PBEsol run on ordered Rb0.5Cs0.25K0.25AgS (space group C2/m, No. 12) finished: conduction-band effective mass = 0.08 m0
TASK run on CdBaOPo (space group P63mc, No. 186) finished: conduction-band effective mass = 0.18 m0
PBEsol run on Ga2ScAsS3 (space group Cm) finished: conduction-band effective mass = 0.39 m0
r2SCAN run on ZnPb4SSe4 (space group R3m, No. 160) finished: conduction-band effective mass = 0.83 m0
PBEsol run on ordered Sc0.4In0.4Al0.2N (space group R-3m, No. 166) finished: conduction-band effective mass = 0.43 m0
LDA run on MoWS6 (space group P4cc) finished: conduction-band effective mass = 0.38 m0
rev-vdW-DF2 run on H2GaBr5 (space group P1, No. 1) finished: conduction-band effective mass = 0.62 m0
LDA run on CaLiAs (space group P-6m2, No. 187) (remark: doubtful: the gap is so narrow that the bands may be inverted) finished: conduction-band effective mass = 0.56 m0
r2SCAN run on ordered K0.5Na2.5H2F (space group Cmmm, No. 65) finished: conduction-band effective mass = 1.06 m0
WC run on rocksalt cesium fluoride, +1.6% uniaxial strain along [001] finished: conduction-band effective mass = 0.41 m0
HSE06 run on ordered Ba0.5Ca0.5HfO3 (space group Imm2, No. 44) finished: conduction-band effective mass = 0.76 m0
PBEsol run on lithium indium oxide (space group I-42d, No. 122) finished: conduction-band effective mass = 0.31 m0